## bare W(110), surface W atom (bonded to H and 10 W, and to Si of the adsorbate; level with the adsorbate-free surface's top heavy atom; one of 3 alike) beside the adsorbed product of the step SiH4 → SiH3* + H*, coverage 0.88 per nm²
r2SCAN ΔSCF on r2SCAN+rVV10 geometries results
remark: its lab check passed, but had no case like this; the product may have lower forms
core-level W 4f7/2 binding energy (from the Fermi level, calibrated to one measured line): 31.10 eV
core-level W 4f7/2 binding-energy shift (relative to the substrate's own line): -0.29 eV
initial-state part of the W 4f7/2 shift (relative to the substrate's own line): -0.18 eV
final-state (screening) part of the W 4f7/2 shift (relative to the substrate's own line): -0.11 eV

## dissociative attachment (e + CoI → Co + I⁻, gas phase)
CCSD(T)//ωB97X-D3(BJ) results
remark: not checked against measurements
thermochemical threshold energy at 0 K: -0.09 eV